1. Nb2Cr (I4/mmm), neutral H interstitial, 27-atom cell: DFT (r2SCAN) density of states within about 0.4 eV of the Fermi level 0.982 states/eV per atom
2. Hf2Pd9Bi (P4/mmm, No. 123), point defect V_Pd^{0} (site 4 of 4), supercell size: 24 atoms: HISS density of states within about 0.4 eV of the Fermi level 0.291 states/eV per atom
3. LuTeH (P-6m2, No. 187), (11-20) surface plane, 3.9 Å thick layer: DFT (PBEsol) electron affinity 4.79 eV
4. HfZrTiPd2Ni2As4 (Pm, No. 6), point defect V_Hf^{0}, 44-atom host supercell, chemical potentials taken from the elemental phases: DFT (PBEsol) formation energy 3.31 eV